formula  space group  functional  result
monoclinic SrMoSiO₅  C2/c  r²SCAN+U  stiffness coefficient c44 25.9 GPa; stiffness coefficient c55 91.9 GPa; stiffness coefficient c66 50.8 GPa; stiffness coefficient c15 47.6 GPa; stiffness coefficient c25 12.7 GPa; stiffness coefficient c35 -31.0 GPa
trigonal CsBaPuCl₆  P3̄1c  r²SCAN+U  mean atomic volume 41.0 Å3/atom
orthorhombic BaMgIn₂Ge  Imm2  r²SCAN  reflectance (λ = 450 nm) 54 %; reflectance (λ = 550 nm) 55 %; reflectance (λ = 633 nm) 51 %; reflectance (λ = 650 nm) 52 %
RaZnO2  P3121  HSE06  computed direct gap Eg^dir 3.42 eV; computed band gap including spin-orbit coupling 3.36 eV; computed minimum direct band gap with spin-orbit coupling 3.39 eV
monoclinic PdS₂O₇  P2₁/c  r²SCAN  computed direct gap Eg^dir 1.25 eV
monoclinic Na₂Cd(SO₄)₂·4H₂O  P2₁/c  r²SCAN  stiffness coefficient c46 -0.6 GPa
monoclinic CsCrCl₃  C2/c  r²SCAN+U+rVV10  incompressibility 19 GPa
cubic CaAg₃Rh₄O₁₂  Im3̄  r²SCAN  mean atomic volume 10.8 Å3/atom
hexagonal CaMoN₂  P6₃/mmc  r²SCAN  energy above the ground-state hull 0.0 meV atom⁻¹; cohesive energy (E_coh) 5.41 eV per atom; ρ 6.07 g/cm^3
orthorhombic YNiZn₄  Pmma  r²SCAN  mean Bader charge on yttrium atoms 1.63 e; mean Bader charge on nickel atoms -0.73 e; mean Bader charge on zinc atoms -0.22 e
SrCoB  P4/nmm  r²SCAN+rVV10  unscreened free-electron (Drude) plasma energy 2.11 eV; minimum unscreened plasma energy over polarizations 1.58 eV; lowest bulk plasmon energy 10.61 eV; −Re(ε)/Im(ε) at a wavelength of 633 nm 0.00; αs (opaque sample) 54 %; daylight transmission at 10 nm thickness 50 %
monoclinic ordered Hf₀.₅Ti₀.₅I₃  C2/m  r²SCAN+U+rVV10  stiffness coefficient c11 22.7 GPa; stiffness coefficient c12 5.4 GPa; stiffness coefficient c13 3.8 GPa; stiffness coefficient c22 22.7 GPa; stiffness coefficient c23 3.4 GPa; stiffness coefficient c33 46.2 GPa
CaZn3Al4  P4/mmm  r²SCAN  N(EF) 0.27 per eV per atom
trigonal Sr₂ZnCoO₂S₂  P3m1  r²SCAN  stiffness coefficient c11 122 GPa; stiffness coefficient c12 54.5 GPa; stiffness coefficient c13 47.8 GPa; stiffness coefficient c33 96.6 GPa; stiffness coefficient c44 37.2 GPa; stiffness coefficient c14 -0.4 GPa
orthorhombic Mg₂Au₅Al  Pbam  r²SCAN  CIELAB lightness 91; CIELAB a* (+ red, − green) 0.00; CIE 1976 b* coordinate 3; C* value in CIELAB color space 3
K3BiPu3S8  R-3m  r²SCAN+rVV10  mean atomic volume 28.0 Å3/atom